Calculated properties

## splitting of surface-bound Mo(N(CH3)2)4 into the adsorbates Mo(CH3NCH2)(N(CH3)2)3 and H on the (110) face of molybdenum carrying 9.1 preadsorbed carbon atoms per nm², cell cross-section 1.75 nm^2
RPBE//rev-vdW-DF2 results
remark: this method puts whole depositions too far uphill; the surface itself rearranges; the layer rearranges into a lower form than its reference; it may split as it lands; the layer has a lower arrangement that the search missed; may include a further rebuilding of the surface
reaction energy with each species adsorbed separately: -1.20 eV